Simulation summary

At the r2SCAN+rVV10 level, a surface Zr atom (bonded to 6 O, and to O of the adsorbate; 1.6 Å below the adsorbate-free surface's top heavy atom) beside reacted tBuCOOH (split into C5H9O2 (on Zr) and H (on O)) on hydroxylated monoclinic ZrO2(-111) surface (4.5 bridging OH/nm²) (areal coverage of 0.75 per square nanometer) (remark: other products may be lower) shows a shortest bond length Zr-O of 2.02 Å, a longest bond length Zr-O of 2.32 Å and a bond length Zr-O (to the adsorbate) of 2.32 Å.

At the LAK on r2SCAN geometries level, an O atom (bonded to 2 In and 2 Zn at 1.94 to 2.25 Å) in amorphous In-Ga-Zn oxide (In:Ga:Zn = 2:1:1) (defect-free, quenched sample 2) (remark: such values missed their lab check; a learned potential made the glass) shows a quadrupole coupling C_Q of ¹⁷O of -0.99 MHz.

At the r2SCAN+rVV10 level, silicon-doped HfO2 in the polar Pca2_1 phase, Si on 6.25% of cation sites (εxx = εyy = -3% referred to the polar phase's (001) plane, this phase's own lowest-energy orientation, one SQS realization, Hf30Si2O64) shows a volume per cation site of 32.65 Å³ and a mean in-plane stress (positive if tensile) of -2.3 GPa.

At the HSE06 hybrid DFT level, a vacancy of B next to a vacancy of N in BN [F-43m] (in its lowest form at each charge) (remark: not checked against measurements) shows a change in formation energy at a hydrostatic volume change of -1.5% (charge 0) of 137 meV, a change in formation energy at a hydrostatic volume change of +1.5% (charge 0) of -151 meV, a change in formation energy at -2% biaxial strain in the (001) plane in the most favourable orientation (charge 0) of 179 meV, a change in formation energy at +2% biaxial strain in the (001) plane in the most favourable orientation (charge 0) of -404 meV, a change in formation energy at -1% strain under uniaxial stress along [110] in the most favourable orientation (charge 0) of 4 meV and a change in formation energy at +1% strain under uniaxial stress along [110] in the most favourable orientation (charge 0) of -149 meV.

According to r2SCAN+rVV10, the reaction Si-O + HCl → Si-Cl + H-O of one molecule with one Si-O bond in amorphous SiO2 (at one 1.62 Å bond picked as typical, with the attacked Si bonded to 4 O, and the leaving O to 2 Si at an angle of 142° to the bond) (remark: this method missed its lab check on reaction energies; a learned potential made the glass) has a free energy of reaction (each gas at 1 bar, 25 °C) of 1.76 eV, a free energy of reaction (each gas at 1 bar, 400 °C) of 2.34 eV and a free energy of reaction (each gas at 1 bar, 900 °C) of 3.07 eV.

According to DFT (PBEsol), the perovskite compound CaTiO3 ((111) film at +2% biaxial strain, space group Pc) (remark: not checked against measurements) has a calculated band gap of 2.6 eV.

At the transition-state theory on optB88-vdW//r2SCAN+rVV10 level, bis(ethylbenzene)molybdenum adsorbed on a full inhibitor layer of ethanol (bound by EtOH → C2H5O* + ½ H2; 5.9 per nm²) on clean (110) surface of molybdenum (in-plane cell area 1.54 nm²) (remark: not checked against measurements; with estimated vibrations) shows a log10 of the rate constant of molecular desorption in s⁻¹ (150 °C) of 12.1.

According to RPBE, N at the Σ5 (310)[001] symmetric tilt grain boundary in fcc Ir (one solute atom per 0.94 nm²) (remark: only its sign in r2SCAN was checked against measurements) has a Rice-Wang change in the work of separation per solute atom (negative if embrittling) (solute at its most stable site on either fracture surface) of -1.87 eV.

At the RPBE level, Pd on Cu's site in CuAl2 [I4/mcm] (remark: not checked against measurements) shows a formation energy relative to that of Pd's most stable site (extreme Cu-rich limit, where a native defect costs no energy) of 0.00 eV, a formation energy relative to that of Pd's most stable site (extreme Al-rich limit, where a native defect costs no energy) of 0.00 eV and a formation energy relative to that of Pd's most stable site (chemical potentials midway between their two extremes) of 0.00 eV.

At the transition-state theory on optB88-vdW//r2SCAN+rVV10 level, the reaction [C6H6N]* + HfCl4 → Cl* + [C6H6N]HfCl3 at a full inhibitor layer of aniline (bound by aniline + OH* → C6H6N* + H2O; 4.2 per nm²), less one molecule per cell, on a-HfO2 slab with 6.7 surface OH per nm² (cell footprint 1.19 nm², gas pressure set to 10 Pa) (remark: not checked against measurements; from a constrained structure, not a true saddle; one patch of a glass that a learned potential made; the products lie above the transition state; with estimated vibrations) shows a log10 of the rate constant of the reaction from the adsorbed state in s⁻¹ (250 °C) of 7.2.

At the RPBE//rev-vdW-DF2 level, Cl adatom on Al/Ir-terminated IrAl(110) (remark: the same calculation in rev-vdW-DF2 missed its lab check on binding energies) shows a harmonic free energy of adsorption at 10 Pa (200 °C) of -1.81 eV, a harmonic free energy of adsorption at 10 Pa (300 °C) of -1.61 eV and a harmonic free energy of adsorption at 10 Pa (400 °C) of -1.41 eV.

According to rev-vdW-DF2, CH3NCH2 adspecies on the Si termination of tetragonal MoSi2(112) has a shortest bond from adsorbate C to surface Si of 1.93 Å, a shortest bond from adsorbate N to surface Si of 1.76 Å, a longest C-H bond length within the adsorbate of 1.11 Å and a longest C-N bond length within the adsorbate of 1.47 Å.

At the HSE06 hybrid DFT level, oxygen-vacancy–nitrogen complex near the interface of an amorphous HfO2 film on amorphous In2O3 (0.0 Å deep in a-HfO2, measured from interface 1) (remark: one site in one model) shows a net spin moment (charge state +4) of 1 μB, a length of the N atom's shortest bond, to O (charge state +4) of 1.295 Å, an intrinsic atomic orbital (IAO) charge of the N atom (charge state +4) of 0.10 e and a largest Hirshfeld spin of one atom, on N (charge state +4) of 0.48 μB.

According to RPA@PBEsol//r2SCAN+rVV10, atomic H adsorbed on clean Ru(0001) (surface concentration 0.99E14 cm-2) has an adsorption energy (negative if bound) of -2.91 eV.

According to DFT-LDA, the zinc-blende phase of Al0.67Sc0.33N in which calcium substitution for 12.5% of the cations is compensated by vacancies on 4.17% of the nitrogen sublattice (stress-free, Al26Sc16Ca6N46 SQS supercell, one configuration) (remark: not checked against measurements) has a lattice constant a of 4.592 Å.

At the DFT (PBEsol) level, 3-atom Rh cluster on the unpassivated (001) surface of β-Mo2N-type tetragonal W2N (lowest-energy configuration found, surface reaction allowed) (remark: it reacts with the surface, and a lower structure may well be missing; the surface is metastable, as it has a lower form) shows a shortest Rh-Rh distance within the cluster of 2.62 Å, a shortest distance to a surface N atom of 1.97 Å, a net Bader charge on the cluster of -1.16 e, a net Hirshfeld spin moment on the cluster of 0.0 μB and an adhesion energy against the free cluster frozen in this shape (positive if bound) of 14.88 eV.

At the r2SCAN meta-GGA level, a Zn atom (bonded to 4 O at 1.93 to 2.00 Å) in low-density a-InGaZnO4 (ρ = 4.75 g/cm³) (pristine, quenched model 1) (remark: such values missed their lab check; a learned potential made the glass) shows a quadrupole coupling C_Q of ⁶⁷Zn of 34.7 MHz and a field-gradient asymmetry η of 0.25.

At the r2SCAN with semicore states level, an In atom (bonded to 5 O at 2.08 to 2.28 Å) in amorphous In-Ga-Zn-O (In:Ga:Zn = 5:1:6) (pristine, quenched model 3) (remark: such values missed their lab check, which had only other elements; a learned potential made the glass) shows a quadrupole coupling C_Q of ¹¹⁵In of -296 MHz.

According to rev-vdW-DF2 with HSE06 band edges, Nb_C in cubic diamond (C) (chemical potentials referenced to the elemental phases) (remark: not converged with the cell's size; not checked against measurements) has a formation energy with Fermi level in mid gap of 13.54 eV and a most stable charge with Fermi level in mid gap of 0.00 e.

According to r2SCAN + Boltzmann transport with a constant mean free path, Ta4N5 [I4/m] (at the r2SCAN equilibrium geometry) (remark: this method missed its lab check; so anisotropic that a polycrystal's value can lie far from the mean) has an ordinary weak-field Hall coefficient at 295 K (negative if electron-like) (field along a) of -2.36 ×10⁻¹⁰ m³/C, an ordinary weak-field Hall coefficient at 295 K (negative if electron-like) (field along c) of -13.9 ×10⁻¹⁰ m³/C and an ordinary weak-field Hall coefficient at 295 K (negative if electron-like) (averaged over directions) of -6.21 ×10⁻¹⁰ m³/C.

According to rev-vdW-DF2, solid Cu3(C5HF6N2)3 (C5HF6N2 has SMILES FC(F)(F)c1cc(C(F)(F)F)[n-]n1) (crystalline molecular solid, P-1 symmetry, primitive-cell Z = 2) has a mean Cu-N bond length of 1.850 Å, a shortest intermolecular F-H contact of 2.52 Å, a shortest intermolecular F-F contact of 2.82 Å, a shortest intermolecular F-C contact of 3.17 Å and a shortest intermolecular Cu-Cu contact of 3.77 Å.

According to DFT-LDA, polar orthorhombic (Pca21) HfO2 with Sr on 3.12% of the cation sites and compensating vacancies on 1.56% of the O sites (εxx = εyy = +3% referred to the polar phase's (111) plane, this phase's own lowest-energy orientation, one SQS realization, Hf31SrO63) (remark: not checked against measurements) has a shortest edge of the pseudocubic cell of 5.047 Å, a middle edge of the pseudocubic cell of 5.068 Å and a longest edge of the pseudocubic cell of 5.253 Å.

At the rev-vdW-DF2 level, CH3CH2CH3 adsorbed on Si-terminated TaSi2(10-12) shows a C-C bond length within the adsorbate of 1.53 Å.

At the transition-state theory on r2SCAN-D4//PBE0-D3(BJ) level, the gas-phase reaction Ge(hfac)2 + H2O → Ge(OH)(hfac) + Hhfac (hfac: hexafluoroacetylacetonato) (remark: not checked against measurements; the saddle lies below the separated products; the reactants first form a complex; the barrier from the reactants' complex may be much higher) shows a log10 of the rate per molecule in s⁻¹ under 100 Pa of the co-reactant (200 °C) of 3.6, a log10 of the rate per molecule in s⁻¹ under 100 Pa of the co-reactant (300 °C) of 3.3 and a log10 of the rate per molecule in s⁻¹ under 100 Pa of the co-reactant (400 °C) of 3.1.

At the HISS level, H interstitial near the SiO2–Si(111) interface (interface 2, 2.5 Å deep in Si, 2 bonded Si neighbours when charged +1, 1 when charged -1) (remark: one site in one model; the same calculation in HSE06 missed its lab check) shows a transition level above valence band of Si (+1/-1) of 1.05 eV.

At the RPBE//PBE0-D3(BJ) level, the gas-phase reaction WF3 → WF2 + F (remark: spin-orbit coupling is treated only roughly; a ground state's spin is unsure) shows a reaction enthalpy at 298 K of 539.4 kJ/mol.

According to PBE0-D3(BJ)//ωB97X-D3(BJ), gaseous Sb(SiMe3)3 (name: tris(trimethylsilyl)antimony) (remark: not checked against measurements; the ion is at best metastable) has an adiabatic electron affinity of -0.39 eV and an anion vertical detachment energy of 1.01 eV.

According to PBEsol ΔSCF on r2SCAN+rVV10 geometries, a surface Co atom (bonded to 7 Si, and to Al of the adsorbate; 0.6 Å below the adsorbate-free surface's top heavy atom; one of 3 alike) beside reacted AlMe3 (split into CH3Al (on Co and Si) and 2 × CH3 (on Si)) on (111)-oriented CoSi2 with a bare surface ending in the atomic planes Si, Co, Si (areal coverage of 0.91 per square nanometer) (remark: its lab check passed, but had no case like this; other products may be lower) has a core-level Co 2p3/2 binding-energy shift (relative to the substrate's own line) of -0.31 eV.

According to ωB97M-V//ωB97X-D3(BJ), the gas-phase dissociative ionization e⁻ + AsEt2 → AsEt⁺ + C2H5 + 2 e⁻ (remark: not checked against measurements) has a thermochemical threshold energy at 0 K of 10.77 eV.

According to HSE06 hybrid DFT, an O vacancy in a stack of amorphous SiO2 between W(110) electrodes with 1.8 more O per nm² (1.7 Å from the electrode's outer plane at interface 2, at a site bonded to 1 Si + 2 W, 8.8×10¹³ per cm²) (remark: one site in one model; includes a wider rearrangement of the stack; only its sign was checked against measurements) has a shift of the electron barrier (positive if the effective work function rises) of 0.08 eV.

At the PBEsol (partly with r2SCAN force constants) + T-matrix and Boltzmann transport level, Sn on Al's site in wurtzite AlN [P63mc] (charge +1, no free-carrier scattering, 1e20 defects/cm³, averaged over directions) (remark: the same calculation in r2SCAN missed its lab check on dopants that give free carriers; the defect's scattering is probably a little low) shows a lattice thermal conductivity at 300 K (with only the defect's force-constant change) of 251 W/(m K).

At the PBEsol (partly with r2SCAN force constants) + T-matrix and Boltzmann transport level, P on O's site in wurtzite ZnO [P63mc] (neutral, 1 unpaired electron, 1e20 defects/cm³, 300 K, relaxation-time approximation) (remark: the same calculation in r2SCAN missed its lab check; leaves out scattering by the defect's spin or reorientation; the change in the bonds probably reaches beyond the atoms calculated; sensitive to a small gap between the defect's levels) shows a phonon frequency (below which 50% of the heat is carried) of 2.0 THz and a phonon mean free path (below which 50% of the heat is carried) of 67 nm.